DFT results

At the r2SCAN level, an O atom (bonded to 1 Ga and 2 Zn; 3.01 Å from the defect) at an O vacancy holding one H (charge -1; as H on metal; the missing O was bonded to 2 In and 2 Ga; nearest metals Ga at 2.1 Å, In at 2.4 Å, Ga at 2.4 Å, In at 2.8 Å and In at 3.2 Å) in InGaZnO4 quenched into the amorphous state at 270 K ps⁻¹ (remark: such values missed their lab check; a learned potential made the glass; it may ionize in a larger cell; metals trap two of the electrons, and in HSE06 such forms are almost never as stable as charge +1; includes a lasting rearrangement of the glass) shows a quadrupole coupling C_Q of ¹⁷O of 4.62 MHz and a field-gradient asymmetry η of 0.44.
According to r2SCAN with semicore states, an O atom (bonded to 3 Ga at 1.90 to 1.93 Å) (the lower in coupling of 2 such) in amorphous Ga2O3 (defect-free, quenched sample 2) (remark: such values missed their lab check; a learned potential made the glass) has a quadrupole coupling C_Q of ¹⁷O of 5.81 MHz.
According to LAK on r2SCAN geometries, an O atom (bonded to 4 In; 3.31 Å from the defect) at interstitial H (charge -1; as a hydroxyl; nearest metals In at 2.6 Å, In at 2.6 Å, In at 2.8 Å, In at 2.9 Å and In at 3.0 Å) in amorphous In-Ga-Zn-O (In:Ga:Zn = 10:1:1) (remark: such values missed their lab check; a learned potential made the glass; it may ionize in a larger cell; metals trap two of the electrons, and in HSE06 such forms are almost never as stable as charge +1; includes a lasting rearrangement of the glass) has a quadrupole coupling C_Q of ¹⁷O of -2.16 MHz.
At the r2SCAN level, an O atom (neighbours Ga at 1.85 Å (which has 4 O), In at 2.10 Å (5 O), In at 2.17 Å (5 O); 2.63 Å from the defect) at an O vacancy holding one H (charge +1; as H on metal; the missing O was bonded to 2 In and 2 Zn; nearest metals Zn at 1.8 Å, Zn at 2.0 Å, In at 2.3 Å, In at 2.6 Å and Ga at 3.4 Å) in amorphous In-Ga-Zn oxide (In:Ga:Zn = 2:1:1) (remark: such values missed their lab check; a learned potential made the glass) shows a quadrupole coupling C_Q of ¹⁷O of 6.12 MHz and a field-gradient asymmetry η of 0.46.
According to LAK on r2SCAN geometries, an O atom (bonded to 1 In and 3 Zn; 3.35 Å from the defect) at an O vacancy (charge +2; the missing O was bonded to 2 In and 1 Ga; nearest metals In at 2.2 Å, Ga at 2.5 Å, Zn at 3.2 Å, Zn at 3.3 Å and In at 3.3 Å) in amorphous In-Ga-Zn-O (In:Ga:Zn = 5:1:6) (remark: such values missed their lab check; a learned potential made the glass; includes a lasting rearrangement of the glass) has a quadrupole coupling C_Q of ¹⁷O of 3.24 MHz.
At the HSE06 on r2SCAN geometries level, an O atom (bonded to 4 In; 3.76 Å from the defect) at an O vacancy (charge +2; the missing O was bonded to 2 In and 1 Ga; nearest metals Ga at 2.5 Å, In at 2.5 Å, In at 2.6 Å, Ga at 2.7 Å and In at 3.4 Å) in a-InGaO (In:Ga = 1:1) (remark: such values missed their lab check; a learned potential made the glass) shows a quadrupole coupling C_Q of ¹⁷O of 2.92 MHz.